Ge3Si3N8 (Pm) by PBE => atomic volume 12 Å^3/atom
InGa3Al2P6 (Pm), +1.5% uniaxial strain along [010] by GW (G0W0 from PBE) => calculated band gap Eg 2.2 eV
MoPtSi₄Ti₂ (Pm, no. 6), at 16 GPa by PBE => N(E) within ~0.2 eV of EF 0.604 states/eV per atom
Ga₄S₃Se (P3m1, no. 156), -1.6% biaxial strain in the (0001) plane by PBE+D3(BJ) => ΔE vs. the undeformed cell 5.068 meV/atom, average in-plane normal stress (+ tensile, − compressive) -2.188 GPa
Al₂Ga₂GeO₈ (C2/m, no. 12), +2.4% uniaxial strain along [001] by MACE-MPA-0+D3(BJ) (machine-learned potential) => ΔE vs. the undeformed cell 4.210 meV/atom, uniaxial stress (+ tensile, − compressive) 5.271 GPa
RuPd2Ni3Si3 (Amm2) by SevenNet-l3i5 (machine-learned potential) => isotropic shear modulus μ (Hill approximation) 54.60 GPa, VRH Young's modulus 150.1 GPa
Cs₂HfI₆ (Fm-3m, no. 225), +3% biaxial strain in the (110) plane, other dimensions held by PBEsol => ΔE vs. the undeformed cell 5.339 meV/atom, average in-plane normal stress (+ tensile, − compressive) 0.596 GPa
NbNi₄ (I4/m, no. 87) by MACE-MPA-0 (machine-learned potential) => lowest zone-center optical phonon frequency (negative if imaginary) 157.5 1/cm
Ag3Zn (R-3m) by PBEsol => Debye characteristic temperature from elastic data 246.4 K
Cd₂HgS₃ (P3m1, no. 156), +2% biaxial strain in the (0001) plane by PBEsol => atomic volume 25 Å^3/atom
AlSbV₆ (Pm-3, no. 200) by WC (remark: doubtful: it includes the strain energy of another functional's geometry) => enthalpy of formation -0.2 eV atom⁻¹
MoN₂W (P4/mmm, no. 123) by r2SCAN => N(E) within ~0.2 eV of EF 0.652 states/eV per atom, average Fermi velocity 5.739 10⁵ m/s
Ba₂O₆TaTi (P4/mmm, no. 123) by r2SCAN => N(E) within ~0.2 eV of EF 0.231 states/eV per atom
CsCl-type CoFe by LDA => enthalpy of formation 0.0 eV atom⁻¹
ilmenite-type ZnTiO3 (R-3), +0.8% uniaxial strain along [11-20] by rigid-ion Morse (force field) => atomic volume 10 Å^3/atom
CO₄Si (Cmmm, no. 65) by GW (G0W0 from PBE) => calculated smallest valence-to-conduction band gap at the same k-point 4.139 eV